Simulation summary

Au substituting for Mg (site 3 of 3) in Mg5ZnO6 (C2/m) (6.67% Au) was studied in PBE, where its total spin moment ms of the cell equals 1 μ_B and its maximum atom-resolved spin moment equals 0.443 μ_B.
Within rev-vdW-DF2, the neutral Mo self-interstitial in ordered MoS₁.₅Te₀.₅ (P3m1) (24-atom cell) (remark: doubtful: the cells may differ in a second way, such as a distortion that only some of them made, so their differences needn't come from the stated change) is found to have a total spin moment ms of the cell of 0.223 μ_B and a maximum atom-resolved spin moment of 0.087 μ_B.
A B-on-C substitution in zinc-blende germanium carbide (F4̄3m) (1 in 16) was studied in PBE+D3 (remark: doubtful), where its total spin moment ms of the cell equals 0.341 μ_B and its maximum atom-resolved spin moment equals 0.037 μ_B.
A neutral Co vacancy (site 2 of 2) in TaCo2 (R-3m) (under +1% of biaxial strain in the (111) plane, 24-atom cell) was studied in r2SCAN (remark: doubtful), where its total spin moment ms of the cell equals 23.98 μ_B.
Within PBEsol, a neutral Cl-on-As antisite in Ca2AsCl (P3m1) (under +1.5% of biaxial strain in the (0001) plane (on the ordered crystal's own axes), 36-atom cell) (remark: doubtful: the moment doesn't fit the electron count, so bands are partly filled on this k-mesh) is found to have a total spin moment ms of the cell of 1.75 μ_B and a maximum atom-resolved spin moment of 0.038 μ_B.
C substituting for N (site 1 of 2) in β-Ge3N4 (P63/m) (6.25% C) was studied in PBE, where its total spin moment ms of the cell equals 1 μ_B and its maximum atom-resolved spin moment equals 0.840 μ_B.
Within r2SCAN, a F-on-O substitution in Li2 O2 Pd1 (Immm) (1 in 18) is found to have a total spin moment ms of the cell of 1 μ_B and a maximum atom-resolved spin moment of 0.284 μ_B.
A Mg-on-In substitution in 3R-silver indium oxide (14.3% Mg) was studied in LDA (remark: doubtful), where its total spin moment ms of the cell equals 0.000 μ_B and its maximum atom-resolved spin moment equals 0.000 μ_B.